DFT results

monoclinic As3Ga7P4 (Cm), S-for-As substitution (site 2 of 3), 1 of 9 replaced by hybrid DFT (HSE06) (remark: doubtful: it includes the strain energy of another functional's geometry) → energy of substitution 0.87 eV
rhombohedral CoLa6Rh (R-3), Ru-for-Rh substitution, 1 of 4 replaced by SOGGA → energy of substitution 0.75 eV
cubic IrNb3 (Pm-3n), Na-for-Ir substitution, 1 of 8 replaced by SevenNet-0 (machine-learned potential) → energy of substitution 4.66 eV
SiO2 (Cc), Ag substituting for Si (site 2 of 2), 1 in 12 by r2SCAN+D3(BJ) (remark: doubtful: the cell isn't fully relaxed) → energy of substitution 13.09 eV
NbW3Se5Te3 (P3m1), P substituting for Se (site 3 of 5), 1 in 15 by rVV10 → energy of substitution 0.93 eV
hexagonal Ga5Ta6 (P6_3/mmc), Al-for-Ga substitution (next to 8 Ta), 1 of 20 replaced by hybrid DFT (HSE06) → energy of substitution 0.10 eV
monoclinic S4Se4SnW3 (Pm), As-for-S substitution (site 1 of 4), 1 of 8 replaced by PET-OMAD-S (machine-learned potential) (remark: doubtful: it includes the strain energy of another functional's geometry) → energy of substitution 1.53 eV
trigonal Al3Cu2 (P-3m1), Nb-for-Al substitution (11-fold site), 1 of 18 replaced by hybrid DFT (HSE06) (remark: doubtful) → energy of substitution 0.92 eV
trigonal Ge2Rh3 (P-3m1), Si-for-Ge substitution, 1 of 12 replaced by hybrid DFT (HSE06) → energy of substitution -0.77 eV
half-Heusler GePtTi (F-43m), Ir-for-Ge substitution, 1 of 8 replaced by vdW-DF-C09 (remark: doubtful: it includes the strain energy of another functional's geometry) → energy of substitution 3.49 eV
infinite-layer SrCuO2 (P4/mmm), Y substituting for Sr, 1 in 8 by DFT-PBEsol → energy of substitution -2.60 eV
trigonal As2Cd2Sr (P-3m1), Cu-for-Cd substitution, 1 of 12 replaced by DFT-PBEsol (remark: doubtful) → energy of substitution 0.84 eV
monoclinic InNa3P2 (P2_1/c), Ge-for-In substitution (site 1 of 2), 1 of 8 replaced by PET-OMAD-S (machine-learned potential) → energy of substitution 0.44 eV
MnNiZn6 (P4/mmm), Co substituting for Ni, 1 in 4 by SevenNet-0 (machine-learned potential) → energy of substitution 0.47 eV
1T-VSe2 (P-3m1), Sn substituting for Se, 1 in 18 by PET-OMat-S (machine-learned potential) (remark: doubtful: it includes the strain energy of another functional's geometry) → energy of substitution 1.25 eV
tetragonal AlIr3V2 (P4/mmm), Sn-for-Al substitution, 1 of 4 replaced by hybrid DFT (HSE06) → energy of substitution 2.57 eV
A15 GeV3 (Pm-3n), Mg-for-Ge substitution, 1 of 8 replaced by hybrid DFT (HSE06) → energy of substitution 3.72 eV
orthorhombic PdTi5 (Cmmm), W-for-Ti substitution (site 2 of 3), 1 of 20 replaced by r2SCAN+SOC (remark: doubtful: it includes the strain energy of another functional's geometry) → energy of substitution 0.30 eV
K2Cd2STe2 (C2/m), Cl substituting for S, 1 in 4 by PET-MAD-S 1.6 (machine-learned potential) → energy of substitution -0.76 eV
hexagonal ZnTe (zinc telluride) (P6_422), Co-for-Zn substitution, 1 of 12 replaced by hybrid DFT (HSE06) (remark: doubtful: it includes the strain energy of another functional's geometry) → energy of substitution 0.29 eV
NiSi2 (Fm-3m), Re substituting for Ni, 1 in 8 by DFT (r2SCAN) → energy of substitution 1.17 eV
tetragonal As4SSc5 (I4/m), Sb-for-As substitution, 1 of 16 replaced by hybrid DFT (HSE06) → energy of substitution 1.36 eV
hexagonal CCo3CuLa (P6/mmm), B-for-C substitution, 1 of 6 replaced by DFT-PBEsol → energy of substitution -0.30 eV
orthorhombic AsHfRh (Pnma), Ga-for-As substitution, 1 of 8 replaced by DFT (LDA) (remark: doubtful: it includes the strain energy of another functional's geometry) → energy of substitution 0.78 eV
Zr7P4 (P-1), As substituting for P (site 4 of 4), 1 in 16 by DFT (r2SCAN) → energy of substitution 0.44 eV
wurtz-stannite CdCu2Se4Si, Nb-for-Cd substitution, 1 of 4 replaced by PET-OMat-S (machine-learned potential) → energy of substitution 1.90 eV
L12 Au3Cu, Ta-for-Au substitution, 1 of 24 replaced by hybrid DFT (HSE06) → energy of substitution 0.85 eV
tetragonal N2VZr (I4_1/amd), Fe-for-vanadium substitution, 1 of 8 replaced by DFT-PBEsol (remark: not the ground state) → energy of substitution 1.93 eV
orthorhombic LaN4NiZr2 (Cmcm), Zn-for-Ni substitution, 1 of 4 replaced by DFT (r2SCAN) → energy of substitution -0.23 eV
ReO3-type scandium(III) fluoride, H-for-F substitution, 1 of 24 replaced by DFT-PBEsol → energy of substitution 5.10 eV
orthorhombic Br5IZr2 (Amm2), S-for-I substitution, 1 of 4 replaced by r2SCAN+D3(BJ) → energy of substitution -0.48 eV
LaMnO3 (Pnma), Cd substituting for Mn, 1 in 8 by DFT (r2SCAN) (remark: doubtful) → energy of substitution 2.57 eV